Calculated properties

Formula  Space group  System  Functional  Result
K4H3F  I4/mmm, tetragonal  neutral H vacancy (site 2 of 2), 32-atom cell  DFT-HSE06  calculated largest energy gap near the Fermi level 2.707 eV; calculated E_LUMO − E_HOMO 1.026 eV; net spin magnetic moment per cell 1 μB; max. atomic spin moment ms 0.015 μB
CrAsTe  Pca21, orthorhombic  -  DFT-r2SCAN  net magnetization 1.00 μB per atom
CdMgS2  Cm, monoclinic  (010) surface plane, 8.1 Å film  TASK  calculated min. direct gap 4.095 eV
Ta5B2P  Fmmm, orthorhombic  Sn atom occupying a Ta lattice site (4-fold site), 1 in 20  r2SCAN+rVV10  substitution energy 4.41 eV